compound, space group, functional, remark, enthalpy of mixing ΔH_mix from the P6/mmm end members ZrCo6Si6 and ZrNi6Si6 [meV atom⁻¹]
ZrCoNi5Si6, Cmm2, LAK, doubtful: it includes the strain energy of another functional's geometry, 2.340